Simulation summary

At the DFT-PBEsol level, CaNi3Al2 (P6/mmm) shows a volume per atom of 14.7 Å³/atom.
According to rVV10, Ge3S4Se2 (P3m1) has a density of states within about 0.2 eV of the Fermi energy of 0.202 states/eV per atom, a shear modulus (VRH average) of 17.52 GPa, a modulus of elasticity (Hill average) of 45.79 GPa, a c11 of 110.4 GPa, a c12 of 48.15 GPa and a c13 of 18.57 GPa.
At the PET-MAD-S 1.6 (machine-learned potential) level, Ga3PAsSb (P3m1) shows a lowest zone-center optical phonon frequency (negative if imaginary) of 52.88 cm⁻¹, a Tr(κ_L)/3 at 300 K of 21.14 W/(m·K), a κ_L perpendicular to c at 300 K of 23.18 W/(m·K), a lattice thermal conductivity in the c direction at 300 K of 17.06 W/(m·K) and a directionally averaged lattice thermal conductivity at 300 K without isotope scattering of 21.61 W/(m·K).
According to DFT-r2SCAN, TiTaCr4 (F-43m) (biaxial ε_∥ = +1%, (110) plane) has a lowest zone-center optical phonon frequency (negative if imaginary) of 173.8 cm⁻¹.
According to r2SCAN+D3(BJ)-ATM, La4Hf (R-3m) (at a pressure of 2 GPa) has a density of states within about 0.2 eV of the Fermi energy of 1.309 states/eV per atom.
According to DFT-HSE06, BaSr2Al3Sn3H3 (R3) has a calculated bandgap energy of 1.02 eV.
According to TASK, Rb2NaInF6 (I4/m) has a calculated E_g^dir of 8.362 eV.
At the SevenNet-0 (machine-learned potential) level, Sr2CaZn3 (P4/mmm) shows a bulk modulus K of 25 GPa.